amorphous Ga2O3, reaction Ga-O + NH3 → Ga-NH2 + H-O of one molecule with one Ga-O bond, at one 1.79 Å bond picked for a low transition state and for a low product, with the attacked Ga bonded to 4 O, and the leaving O to 2 Ga at an angle of 103° to the bond, before the molecule comes | r2SCAN+rVV10 (remark: a learned potential made the glass) | Bader atomic charge Q of the attacked gallium centre 1.90 e | Bader charge on the leaving O atom -1.23 e